DFT results

GaSc$_{3}$ (space group P6$_{3}$/mmc, hexagonal) by DFT-r2SCAN -> density ρ 4.03 g cm⁻³, formation energy ΔE$_{cp}$ relative to the most competing phases 28 meV atom⁻¹, cohesive energy 4.11 eV atom⁻¹, N(E$_{F}$) 0.72 per eV per atom